We ran r2SCAN+D3 on HgSb4S8 (space group C2/c) (remark: of the electrons alone, at long wavelengths) and found that its refractive index is 3.19 and its n_max − n_min is 0.642.